Q: What does r²SCAN give for a missing O atom (VO) in ZnO (zinc oxide) (spin state with total moment 1 μB for defect charge +1 and 0 μB for defect charge 0) (remark: one charge is never the lowest (negative U))?
A: The mass-weighted atomic displacement between the relaxed +1 and 0 charge states is 5.53 amu^½ Å and the max. atomic displacement, +1/0 is 0.36 Å.

Task: estimate the r2SCAN+rVV10 result for a free-standing (001) film of 6 cation layers cut from anatase (I41/amd) TiO2 (2×2 cell, with 3 × (O replaced by NH) on each face per 57 Å² cell) (remark: not checked against measurements).
Answer: mean bond length of surface oxygen with 3 cation neighbours 1.95 Å and Bader partial charge averaged over surface oxygen atoms bridging 3 cations -1.21 e

Task: estimate the r2SCAN+rVV10//rev-vdW-DF2 result for the reaction Mo((CH3)3CN)2* + O* → Mo(CH3C(CH2)(CH3)N)((CH3)3CN)* + OH* on Mo(111) (remark: this method puts whole depositions too far uphill).
Answer: surface reaction energy ΔE, each adsorbate in its own cell 0.54 eV

Task: estimate the DD-RSH-CAM result for Cu on Hf's site in monoclinic HfO2 [P21/c] (remark: the carriers may be the host's own; a charge may not be stable; a further charge may be stable; this method missed its lab check).
Answer: q_max (stable charge states) 3 e

Task: estimate the r2SCAN+rVV10 result for a surface W atom (bonded to 10 W, and to F of the adsorbate; 0.2 Å above the adsorbate-free surface's top heavy atom; one of 2 alike) beside reacted SF6 (split into FS (on W) and 5 × F (on W)) on bare (110)-oriented tungsten surface (adsorbate coverage of 0.88 per nm²) (remark: other products may be lower).
Answer: d_min(W–W) 2.69 Å, largest bonded W–W distance 3.25 Å and surface–adsorbate W–F bond length 1.88 Å

Q: What does ωB97M-V/SMD//B3LYP-D4 give for TS2 of the aqueous Si(OSiH3)(OH)2-OSiH3 + H3PO4 + H3O⁺ reaction (Si–O cleavage, cluster model of SiO2) (3 further explicit waters, etchant at 1 mol/L, its parts already together, associative path; at this point: H transfer)?
A: The Wiberg bond index (WBI) for the Si-O bond to the departing group is 0.46, the intrinsic atomic orbital partial charge on the central silicon atom is 1.88 e and the IAO charge on the leaving O is -0.91 e.

Q: What does r2SCAN-D4//ωB97X-D3(BJ) give for the gas-phase dissociative electron attachment e⁻ + S(OMe)2 → S(OMe)⁻ + OCH3 (remark: not checked against measurements)?
A: The 0 K thermochemical limit for the reaction is 0.94 eV.

Task: estimate the r²SCAN result for Hf on In's site next to interstitial O in InGaZnO4 [P2/m] (with its cations ordered, in its lowest form at each charge) (remark: its two charges lie on unlike sites or axes; not checked against measurements).
Answer: trap level E_t − E_v (-/+) 1.42 eV, pressure coefficient of ε(+1/-1) − E_V -24 meV/GPa and rate of change with pressure of E_C − E_T for the (+1/-1) level 44 meV/GPa

Q: What does r2SCAN+rVV10 on rescaled rev-vdW-DF2 geometries give for F in place of one N atom 2.4 Å below the N-terminated ε-TaN(10-11) surface (remark: the same calculation in rev-vdW-DF2 missed its lab check on pure metals; magnetic, but relaxed without spin; metastable, as the impurity lies over 1 eV lower away from the site)?
A: The substitution energy (F taken from gaseous HF minus ½ H2, N returned to gaseous NH3 minus 3/2 H2) is 3.21 eV and the segregation energy ΔE_seg referenced to a like site 4.8 Å beneath the surface (negative values favour this site) is -0.34 eV.

Q: What does B2GP-PLYP-D3(BJ)//ωB97X-D3(BJ) give for the gas-phase electron-impact dissociative ionization e + CF3CO → CF2CO⁺ + F + 2e (parent molecule: trifluoroacetyl radical) (remark: not checked against measurements)?
A: The 0 K thermochemical limit for the reaction is 13.11 eV.

Q: What does RPBE ΔSCF on r2SCAN+rVV10 geometries give for a surface Pd atom (bonded to 9 Pd, and to O of the adsorbate; 0.1 Å above the adsorbate-free surface's top heavy atom) beside the adsorbed product of the step MoO2Cl2 → MoO2Cl* + Cl* on bare (111)-oriented palladium surface (adsorbate coverage of 0.95 per nm²) (remark: its lab check passed, but had no case like this; the product may have lower forms)?
A: The E_B(Pd 3d5/2) (E_F = 0, calibrated to one experimental line) is 335.03 eV and the Pd 3d5/2 relative binding energy (substrate line set to zero) is -0.05 eV.

Q: What does RPBE-D3//r2SCAN+rVV10 give for atomic O adsorbed on Ge(111), with one H on each top Ge atom (coverage 0.80 per nm², reacted: OH (with H from the surface, on Ge)) (remark: not checked against measurements; other products may be lower)?
A: The reactive chemisorption energy, gas-phase reference (negative = exothermic) is -5.24 eV.

Task: estimate the HSE06 result for a Si atom (bonded to 3 N at 1.75 to 1.77 Å and 1 Si at 2.42 Å; 1.8 Å from the defect's centre; 2.2 Å into the amorphous Si3N4 from the interface at the Ga face (0001) of GaN) at an N vacancy (charge -1; 1.5 Å into the amorphous Si3N4 from the interface at the Ga face (0001) of GaN) in a stack of Si3N4 on the polar faces of GaN (remark: one small model of the interface; a bond of the stack has broken).
Answer: ground-state intrinsic atomic orbital charge q_IAO of Si 1.18 e

Q: What does ωB97M-V//r2SCAN+rVV10 give for the reaction Cl* + BuSH → SBu* + HCl (BuSH = butanethiol) on β-Si3N4(0001) terminated with 6.0 Cl/nm² and 6.0 NH/nm² (A = 1.50 nm² per cell) (remark: r2SCAN+rVV10 missed its lab check on barriers)?
A: The activation barrier relative to the adsorbed state is 2.07 eV and the E_TS − E(separated reactants) is 1.65 eV.

Task: estimate the r2SCAN + Landauer transport result for the C54 TiSi2(001) / 4 atomic planes of bcc Ta(110) / bcc Mo(110) junction (bottom to top, 6:15:16 surface-cell matching, strain up to 4%, close-packed rows rotated by 1° then 0° from one crystal to the next, a < b < c) (remark: this method missed its lab check on sharp joins of pure metals; an idealized interface).
Answer: RA product 2.73 fΩ m², average reflection probability for electrons incident from the lower TiSi2 54.4 %, average probability that an electron coming from the upper Mo is reflected 78.5 % and Landauer–Büttiker conductance per unit area 0.2435 ×10¹⁵ S/m²

Q: What does LAK on r2SCAN geometries give for a Ga atom (bonded to 5 O at 1.89 to 2.00 Å) in amorphous mixed oxide of indium, gallium and zinc in the atomic proportions 2:2:1 (quenched, defect-free, sample ID 2) (remark: such values missed their lab check; a learned potential made the glass)?
A: The nuclear quadrupole coupling constant C_Q of ⁷¹Ga is 8.3 MHz.

Q: What does r2SCAN-D4/SMD//B3LYP-D4 give for the aqueous YCl2(H2O)-OY(OH)2(H2O) + F⁻ reaction (Y–O cleavage, Y2O3 cluster model) (3 extra explicit H2O, [etchant] = 1 M, incoming ligand coordinates to the metal first) (remark: this method missed its lab check; the metal has fewer neighbors than in many solids, so may react far more easily than its film; the metal may hold too few waters; ωB97M-V's barriers on metals are below measured ones; forms with a further bridge, which can be much lower, were left out)?
A: The activation free energy at 25 °C (largest rise from the reactants or any earlier minimum) is 46.3 kJ/mol and the log10 of the Eyring rate constant per bond (s⁻¹) at 25 °C and 1 M etchant is 4.7.

Q: What does r2SCAN+rVV10 give for the band of the torsion of BH2 bonded to Si (one mode per cell) at the reacting site after the step BH3(g) → BH2* + H* (at the two atoms of one dimer (bare Si and bare Si)) on clean Si(001)-2×1 (2.4 nm² cell) (remark: not checked against measurements; this method's intensities are noisy on Si and Ge, and weak ones by twofold or more; the product may have lower forms)?
A: The IR intensity per cell from the dynamic dipole normal to the surface is 0.1 km/mol.

Task: estimate the r2SCAN+rVV10//rev-vdW-DF2 result for the surface reaction CH2CHCH(a) → CHCHCH(a) + H(a) on the Si termination of hexagonal MoSi2(10-11) (remark: not checked against measurements).
Answer: surface reaction energy ΔE, each adsorbate in its own cell -0.57 eV

Task: estimate the r2SCAN + Landauer transport result for the Σ5 (001) twist grain boundary in fcc Rh (remark: this method missed its lab check).
Answer: RA product 0.398 fΩ m², average probability of electron reflection 48.6 % and Landauer–Büttiker conductance per unit area 1.223 ×10¹⁵ S/m²

Q: What does binary-encounter-Bethe (BEB) theory on Hartree-Fock orbitals with an ωB97M-V threshold give for gaseous ZrMeCl3 (name: trichloro(methyl)zirconium) (remark: not checked against measurements; Hartree-Fock's electronic state may differ from DFT's)?
A: The total EI cross section (100 eV) is 15.0 Å², the total EI cross section (200 eV) is 11.8 Å², the total EI cross section (500 eV) is 6.84 Å² and the total EI cross section (1000 eV) is 4.12 Å².

Task: estimate the RPBE//r2SCAN+rVV10 result for the reaction Sc* + AlCl3(g) → [1 Al in Sc's place]* + ScCl3(g) at a top Sc atom (originally bonded to 5 O) on adsorbate-free Sc2O3(111) (bixbyite) (surface area of 1.67 nm² per cell) (remark: not checked against measurements).
Answer: calculated reaction energy of the conversion reaction 0.38 eV

Task: estimate the r2SCAN+rVV10 result for NH3 adsorbed on F-bearing α-quartz SiO2(0001) (9.7 F per nm²) (adsorbed as the whole molecule, 0.70 per square nanometre).
Answer: net Bader charge of the adsorbate 0.08 e and ΔE_vac on adsorption -0.88 eV

Q: What does r2SCAN+rVV10 give for Mo_3/ML-MoTe2 (ML = monolayer) (not reacted with the substrate) (remark: this method missed its lab check; the flat form isn't level)?
A: The energy of the heaped or upright form less the flat-lying form is 0.22 eV.